Simulation summary

We ran TASK on Ca2SnO4 (space group Pbca) and found that its theoretical direct–fundamental bandgap difference (TASK) is 0.01 eV.